Computed values

Bi2Si2O7 [C2/m], (110) surface, ending in O over O and Bi by r²SCAN -> computed energy gap at the surface 2.57 eV
hafnium orthosilicate [I41/amd], silicon vacancy defect next to an oxygen vacancy defect by PBE0 (remark: the host may rearrange around v_O–v_Si(-4); v_O–v_Si(-4) may not be converged; v_O–v_Si can rearrange into a lower defect) -> trap level Et − Ev (4-/3-) 7.28 eV
potassium lanthanum sulfide [R-3m], lanthanum vacancy defect, at the defect's most favorable μ limit by r2SCAN+rVV10 with HSE06 band edges (remark: further charges may be stable) -> defect formation energy of the +3 charge state for EF at the valence band edge 0.63 eV, defect formation energy of the +2 charge state for EF at the valence band edge 1.41 eV, defect formation energy of the +1 charge state for EF at the valence band edge 2.00 eV, defect formation energy of the 0 charge state for EF at the valence band edge 3.64 eV, defect formation energy of the -1 charge state for EF at the valence band edge 4.80 eV, defect formation energy of the -2 charge state for EF at the valence band edge 6.13 eV
Hf3N2O3 [Cm], manganese dopant on a hafnium site, site at 0.73 0 0.88, multiplicity 2, Wyckoff letter a by r2SCAN with HSE06 band edges -> trap level Et − Ev (0/+) 1.27 eV, trap depth Ec − Et (0/+) 3.28 eV, trap level Et − Ev (-/0) 1.72 eV, trap depth Ec − Et (-/0) 2.82 eV, trap level Et − Ev (2-/-) 2.64 eV, trap depth Ec − Et (2-/-) 1.91 eV
B6Ba6O18SrZr [R-3], barium vacancy defect, at the defect's most favorable μ limit by r2SCAN with HSE06 band edges (remark: further charges may be stable) -> defect formation energy E^f for a mid-gap Fermi level 0.35 eV
AlP1−xAsx (x = 0.631) [F-43m], random substitutional alloy by r²SCAN -> cell volume per atom 22.0 Å3/atom
cesium triborate(001) surface [P212121], terminated by a half layer of O, with B, a half layer of O, O, Cs, B, B, O, O, O, O, B, B, Cs, O, 2 O, B, B, 2 O and O beneath by r²SCAN -> surface energy per unit area 0.58 J m⁻²
CoGeTa(210) surface [Pnma], Ge-terminated, with Ta beneath by r²SCAN -> displacement of surface germanium atoms away from the middle of the slab 0.11 Å
CaS3Sc2(10-12) surface [P-3m1], ScS-terminated, with CaS beneath by r²SCAN -> WF 2.28 eV
Hf2Si0.5Ni0.5 [I4/mcm], random alloy by r²SCAN -> average Hf–Si bond length 2.77 Å, average Hf–Ni bond length 2.75 Å, average first-neighbour Si–Si interatomic distance 2.66 Å, average Si–Ni bond length 2.60 Å, average first-neighbour Ni–Ni interatomic distance 2.55 Å
IGZO [P2/m], interstitial hydrogen atom next to a tin dopant on an indium site, ordered alloy structure by HSE06 (remark: shallow levels aren't counted) -> only thermodynamically stable charge state 2 e
BiGaO6Te [P312], neutral tellurium vacancy defect, Te-rich limit by r²SCAN -> formation enthalpy 9.77 eV
iron trigallide [P42/mnm], silicon dopant on a gallium site, lattice site 8j, frac. coords. 0.34 0.34 0.26, grown under conditions where the defect forms most readily by r2SCAN with HSE06 band edges -> defect formation energy E^f for a mid-gap Fermi level 0.16 eV
La2MgTe5Zn [Cmc21], zinc vacancy defect, at the defect's most favorable μ limit by r2SCAN+rVV10 with HSE06 band edges (remark: further charges may be stable) -> defect formation energy of the +2 charge state for EF at the valence band edge 1.20 eV, defect formation energy of the 0 charge state for EF at the valence band edge 1.28 eV, defect formation energy of the -1 charge state for EF at the valence band edge 1.95 eV, defect formation energy of the -2 charge state for EF at the valence band edge 2.26 eV
Mn2MoP12(001) surface [C2/c], P-terminated, with Mn beneath by r²SCAN -> WF 4.94 eV
Ag3F6Mg(010) surface [P21/c], terminated by a half layer of F, with a half layer of F, Ag, F, AgMg, F, Ag, 2 F, 2 F and Ag beneath, from the bulk band edges by r²SCAN -> electron affinity (EA) 6.74 eV